DFT results

Formula & Symmetry & Method & Result \\
\hline
Bi$_2$NaTl & P4/mmm & r²SCAN+rVV10 & crystal density 9.13 g/cm^3; cohesive energy per atom 2.34 eV/atom; density of states at the Fermi level 0.386 per eV per atom \\
CsP$_2$PdTl & Cmcm & r²SCAN+rVV10 & crystal density 6.14 g/cm^3; E$_{hull}$ (compound itself excluded from the hull) 69 meV per atom; cohesive energy per atom 3.35 eV/atom \\
AuCu$_5$I$_6$ & C222 & optB86b-vdW & crystal density 6.51 g/cm^3 \\
K$_2$O$_3$PbSn & P2$_1$ & r2SCAN meta-GGA & crystal density 4.86 g/cm^3; E$_{hull}$ (compound itself excluded from the hull) 37 meV per atom; cohesive energy per atom 3.82 eV/atom \\